{"formula": "GeSi4C5", "sg": "I-4m2", "case": "on the lattice of PbSi4C5", "xc": "PBEsol", "average nearest-neighbor distance ⟨d_NN⟩ [angstrom]": 1.954, "average nearest-neighbor distance at the 4-coordinate Ge site [angstrom]": 2.014}
{"formula": "Ta5Ge3", "sg": "I4/mcm, no. 140", "case": "+3.6% biaxial strain in the (001) plane, other dimensions held", "xc": "PBEsol", "average nearest-neighbor distance ⟨d_NN⟩ [angstrom]": 2.689, "d_min(Ge–first shell) [angstrom]": 2.651, "longest Ge–neighbour distance in the first coordination sphere [angstrom]": 2.993}
{"formula": "Al4Se3S", "sg": "P3m1", "case": "on the lattice of Ga4Se3S", "xc": "PBE+D3(BJ)", "average nearest-neighbor distance ⟨d_NN⟩ [angstrom]": 2.432, "average nearest-neighbor distance at the 4-coordinate Al site [angstrom]": 2.463}
{"formula": "Ba2Cu3O4Cl2", "sg": "I4/mmm, no. 139", "case": "+2.25% shear strain between [001] and [100]", "xc": "LDA", "average nearest-neighbor distance ⟨d_NN⟩ [angstrom]": 2.252, "d_min(O–first shell) [angstrom]": 1.868, "longest O–neighbour distance in the first coordination sphere [angstrom]": 1.913}
{"formula": "MgFeO2", "sg": "R-3m, no. 166", "case": "+1.6% biaxial strain in the (0001) plane, other dimensions held", "xc": "PBEsol", "average nearest-neighbor distance ⟨d_NN⟩ [angstrom]": 2.121, "d_min(Mg–first shell) [angstrom]": 2.104, "longest Mg–neighbour distance in the first coordination sphere [angstrom]": 2.104}
{"formula": "TaNb2Ru9", "sg": "Cmmm, no. 65", "case": "+1.6% biaxial strain in the (100) plane, other dimensions held", "xc": "r2SCAN", "average nearest-neighbor distance ⟨d_NN⟩ [angstrom]": 2.737, "d_min(Nb–first shell) [angstrom]": 2.740, "longest Nb–neighbour distance in the first coordination sphere [angstrom]": 2.785}
{"formula": "HfWMo2N4", "sg": "P2/m, no. 10", "case": "+1.5% biaxial strain in the (100) plane, other dimensions held", "xc": "PBE", "average nearest-neighbor distance ⟨d_NN⟩ [angstrom]": 2.215, "d_min(N–first shell) [angstrom]": 2.190, "longest N–neighbour distance in the first coordination sphere [angstrom]": 2.279}
{"formula": "TaSiC2", "sg": "P6_3mc, no. 186", "case": "+3.6% shear strain between [1-100] and [11-20]", "xc": "PBEsol", "average nearest-neighbor distance ⟨d_NN⟩ [angstrom]": 1.946, "d_min(C–first shell) [angstrom]": 1.908, "longest C–neighbour distance in the first coordination sphere [angstrom]": 2.153}
{"formula": "InGa2As2Bi", "sg": "P3m1, no. 156", "case": "on the lattice of InGa2As2Sb", "xc": "PBE", "average nearest-neighbor distance ⟨d_NN⟩ [angstrom]": 2.573, "average nearest-neighbor distance at the 4-coordinate Bi site [angstrom]": 2.805}
{"formula": "Cd2PCl", "sg": "R3m", "case": "+2.4% biaxial strain in the (0001) plane, other dimensions held", "xc": "PBEsol", "average nearest-neighbor distance ⟨d_NN⟩ [angstrom]": 2.552, "d_min(Cl–first shell) [angstrom]": 2.779, "longest Cl–neighbour distance in the first coordination sphere [angstrom]": 3.082}
{"formula": "Ta2Si3C3Sn2", "sg": "R3m, no. 160", "case": "on the lattice of Ge2Si3C3Sn2", "xc": "rev-vdW-DF2", "average nearest-neighbor distance ⟨d_NN⟩ [angstrom]": 2.164, "mean first-shell distance ⟨R⟩ for the Ta site [angstrom]": 2.722}
{"formula": "CaTiO3", "sg": "Pm-3m, no. 221", "case": "on the lattice of SrTiO3", "xc": "PBE", "average nearest-neighbor distance ⟨d_NN⟩ [angstrom]": 2.135, "average nearest-neighbor distance at the 12-coordinate Ca site [angstrom]": 2.788}